Simulation summary

amorphous InGaZnO4 of low density (5.53 g/cm³), In atom (bonded to 5 O; to 6 O without the defect; 2.23 Å from the defect) at an O vacancy (charge +2; the missing O was bonded to 3 In and 1 Zn; nearest metals In at 2.2 Å, In at 2.4 Å, In at 2.8 Å, In at 3.3 Å and Zn at 3.5 Å) | r2SCAN (remark: such values missed their lab check, which had only other elements; a learned potential made the glass; includes a lasting rearrangement of the glass) | C_Q (e²qQ/h) of ¹¹⁵In 380 MHz | EFG asymmetry parameter η 0.40